Calculated properties

## GaSn2Bi (space group R3m), (11-20) surface
DFT (r2SCAN) results
WF: 4.32 eV

## V₆Mo₅Ir (space group Immm, #71)
Meep, on r2SCAN results
contrast of the reticle's dense line/space pattern: 90.8 %
mask-induced best-focus difference between two pitches: 14.3 nm

## TiSnO4 (space group P-421m)
hybrid DFT (HSE06) results
static dielectric constant κ: 89.8

## ZnInON (space group P3m1, #156), temperature: 300
DFT (r2SCAN) results
r2SCAN BTE lattice thermal conductivity along c at 300 K: 25.17 W m⁻¹ K⁻¹

## Bi₈Se₇ (space group P3̄m1, #164)
Meep, on r2SCAN+rVV10 results
wire-grid PER at 193 nm: 4.3 dB
optical transmission through the wire-grid polarizer (WGP) at 193 nm: 18 %

## Ba₁₁Mg₈Bi₁₄ (space group C2/m, #12), (0 0 1)-oriented surface
DFT (r2SCAN) results
specific surface energy: 0.55 J/m2

## In2Te2S (space group Cc), temperature: 300
Boltzmann equation in r2SCAN+rVV10 results
BTE-calculated mean phonon thermal conductivity κph at 300 K using the r²SCAN functional: 2.28 W m⁻¹ K⁻¹
lowest directional κL at 300 K (r2SCAN, phonon BTE): 1.74 W m⁻¹ K⁻¹
ratio of maximum to minimum directional lattice thermal conductivity at 300 K from the Boltzmann transport equation with the r2SCAN functional: 1.68
mean fractional phonon linewidth at T = 300 K from r²SCAN Boltzmann transport calculations: 1.84 %
off-diagonal share of the lattice thermal conductivity at 300 K from r2SCAN Boltzmann transport: 2.26 %

## Hg₂W₃O₈ (space group P6₃mc, #186)
r2SCAN+U results
volumetric mass density: 10.70 g cm⁻³
signed distance to the hull of all other phases (positive above): 380 meV atom⁻¹

## MgCdGe₂P₄ (space group I4̄, #82)
AMSET without the carriers' screening of phonons (r2SCAN's bands fitted to HSE06's, with spin-orbit coupling) results
electron mobility at 600 K (AMSET): 114 cm²/(V s)
AMSET-calculated power factor (PF) at 600 K, maximised over electron concentration: 50.7 μW/(cm K²)
S (AMSET, ne = 10¹⁹ cm⁻³, T = 600 K): -403 μV K⁻¹
maximum n-type thermoelectric figure of merit at 600 K for an assumed κL: 1.45
electron mobility μe at 600 K along the second-highest-mobility axis (AMSET): 113 cm²/(V s)
Fröhlich scattering rate for electrons in the pristine material at 600 K: 33.7 per ps

## Bi₆ZrO₁₂ (space group R3̄, #148)
r2SCAN, with independent particles results
optical constant k of the film at 365 nm: 0.16
real part of the film's complex refractive index at 365 nm: 2.70

## Ti₂Sn (space group P6₃/mmc, #194)
r2SCAN+rVV10, for the best-conducting or the mean polarisation results
remark: above a zero of ε1 at 1.47 eV that is too damped to count
lowest plasmon energy (best-conducting or mean polarization): 16.61 eV

## NiSeO₄ (space group Cmcm, #63), temperature: 300, mass of: Se, mass: 32.1
Boltzmann equation in r2SCAN+U, with Se's mass set to 32.1 results
remark: without scattering by spins
Tr(κph)/3 at T = 300 K from the phonon Boltzmann equation at the r2SCAN+U level, with one atomic species assigned a different mass: 11.08 W m⁻¹ K⁻¹
maximum directional κ_lat at T = 300 K from the phonon BTE with r²SCAN+U force constants and an artificial mass for one element: 14.05 W m⁻¹ K⁻¹
lowest directional κL at 300 K (r2SCAN+U, phonon BTE, one element's mass altered): 9.22 W m⁻¹ K⁻¹
lattice thermal conductivity anisotropy ratio κ_max/κ_min at 300 K (BTE, r2SCAN+U, one element's mass changed): 1.52
r2SCAN+U BTE mean phonon thermal conductivity κph at 300 K with no isotope disorder and the mass of one element substituted: 11.27 W m⁻¹ K⁻¹
κL along a at 300 K (r2SCAN+U BTE, one element's mass changed): 14.05 W m⁻¹ K⁻¹